(100)-oriented ordered InP0.6Sb0.4 surface (space group #5), 14.5 Å thick film by GGA-PBEsol => surface energy 0.7 J/m2
(10-10)-oriented Hf2GaN surface (space group #194), 11.0 Å thick film by GGA-PBEsol => surface energy 2.5 J/m2
Sc5Si3 (space group P63/mcm), Ca substituting for Sc (8-fold site), 1 in 30 by SevenNet-l3i5 (machine-learned potential) => substitution energy 1.4 eV
(110)-oriented Ga-III surface (space group #139), 6.0 Å thick film by HSE06 hybrid DFT => work function 4.5 eV; vs expt.: Ga (A11, Cmce): work function 4.16 eV (photoelectric)
Be3ZnTeS3 (space group #160) by B1WC => energy of mixing from Be3ZnTe4 and Be3ZnS4 in the P-43m structure 76.16 meV/atom
La2Pd2Sn (space group P4/mbm), (101) surface, 12.2 Å film by HSE06 hybrid DFT => work function 2.9 eV
ordered Cd0.5Zn0.5O (space group #122) by N12-SX => calculated widest gap near the Fermi level 1.532 eV, calculated gap between filled and empty levels 1.532 eV
ScNi2P2 (space group #139) by r2SCAN meta-GGA => density of states within about 0.4 eV of the Fermi level 0.323 states/eV per atom